Ti2PBi (space group P63/mmc), (11-20) surface, 7.3 Å film / vdW-DF2 / work function Φ 4.27 eV
Zr6InC (space group R-3, rhombohedral) / HSE06 / average DOS within approximately ±0.4 eV of the Fermi level 0.648 states/eV per atom
tricalcium uranate (space group R-3, rhombohedral) / HSE06 / theoretical widest band gap in the vicinity of the Fermi level 4.180 eV / theoretical HOMO-LUMO energy gap ΔE_HL 4.180 eV
BaHf2O5 (space group C2/m), Ca substituting for Ba (12-fold site), 1 in 6 / MS1 (remark: doubtful: it includes the strain energy of another functional's geometry) / ΔE_sub 0.52 eV
SrCuNiP2 (space group I-4m2), Ag substituting for Ni, 1 in 5 / PBEsol / ΔE_sub 1.07 eV
ScRhPtIn(100) (space group I-4m2, tetragonal), 6.4-Å-thick slab / optB88-vdW / work function Φ 4.20 eV
Sb2Se2Te (space group R-3m) / N12-SX / theoretical widest band gap in the vicinity of the Fermi level 0.877 eV / theoretical HOMO-LUMO energy gap ΔE_HL 0.877 eV
CaAuBiSe3(010) (space group P21/m, monoclinic), 8.1-Å-thick slab / SCAN+rVV10 / EA 3.92 eV